We ran r2SCAN+rVV10 on the band of the Hf-F stretch of F bonded to Hf and Mo (mixed with the Hf-F stretch of F bonded to two Hf; the 3rd highest in wavenumber of 3 such; one mode per cell) at the reacting site after the step MoF6 → MoF5* + F* on bare monoclinic HfO2(-111) (1.3 nm² cell) (remark: other bonds also changed, which the equation doesn't show; the product may have lower forms; less sure, as it couples to atoms that were held) and found that its share of the named motion in the band is 54 %.
We ran r2SCAN+rVV10 on the band of the rock of CH3 bonded to N (mixed with the bend of OH bonded to Si; antisymmetric N-C stretch of CH3 bonded to N; the 3rd highest in wavenumber of 3 such; one mode per cell) at the reacting site after the step O-H* + Mo(NMe2)4 → O-Mo(NMe2)3* + HNMe2 on hydroxylated (101) face of α-cristobalite SiO2 with 4.9 OH nm⁻² present as single silanols (A_cell = 1.6 nm²) (remark: the product may have lower forms) and found that its share of the named motion in the band is 31 %.
When the band of the Ge-Si stretch of SiH bonded to Ge and two Si (mixed with the motion of the slab's own bonds; one mode per cell) at the reacting site after the step SiH2* → SiH* + H* (bridging neighbouring atoms of two dimers in one row (Si and Ge)) on 2×1 Si(001) surface (clean except at the reaction site) (A_cell = 2.4 nm²) is calculated with r2SCAN+rVV10 (remark: the product may have lower forms; less sure, as it couples to atoms that were held), the share of the named motion in the band is 50 %.
When the band of the skeletal bend at Si bonded to three F and Ir (mixed with the Ir-Si stretch of Si bonded to three F and Ir; the higher in wavenumber of 2 such; one mode per cell) at the reacting site before the step F* + SiF3* → SiF4 (earlier: SiF4 dissociates at its bond to F) on adsorbate-free Ir(111) (A_cell = 1.0 nm²) is calculated with r2SCAN+rVV10, the share of the named motion in the band is 67 %.
When the band of the bend of NH bonded to two Si (mixed with the rock of NH2 bonded to Si; the lower in wavenumber of 2 such; one mode per cell) at the reacting site before the step N-MoF5* + N2H4 → N-MoF4(NHNH2)* + HF (earlier: MoF6 binds at N-H and loses F as HF; one surface proton had also moved) on β-Si3N4(0001) with 6.0 NH2/nm² and 6.0 NH/nm² (A_cell = 1.5 nm²) is calculated with r2SCAN+rVV10, the share of the named motion in the band is 44 %.
When the band of the wag of CH2 bonded to C and Ru (mixed with the bend of OH bonded to two Al; 2 modes per cell) at the reacting site after the step Ru(dmbd)(CO)3 → Ru(dmbd)(CO)2* + CO (dmbd = 2,3-dimethylbutadiene) on hydroxylated α-Al2O3(0001), with 15.3 bridging OH per nm² (1.4 nm² cell) is calculated with r2SCAN+rVV10 (remark: the product may have lower forms), the share of the named motion in the band is 56 %.
We ran r2SCAN+rVV10 on the band of the rock of CH3 bonded to Ru and Si (mixed with the rock of CH3 bonded to Si; the 3rd highest in wavenumber of 3 such; 3 modes per cell) at the reacting site after the step SiHMe3 → SiMe3* + H* on adsorbate-free Ru(0001) (A_cell = 1.0 nm²) (remark: the product may have lower forms) and found that its share of the named motion in the band is 68 %.
When the band of the rock of CH3 bonded to Si (mixed with the rock of CH3 bonded to Mo and Si; the lower in wavenumber of 2 such; one mode per cell) at the reacting site after the step SiMe3(NMe2) → SiMe3* + NMe2* on adsorbate-free Mo(110) (A_cell = 1.1 nm²) is calculated with r2SCAN+rVV10 (remark: the product may have lower forms), the share of the named motion in the band is 69 %.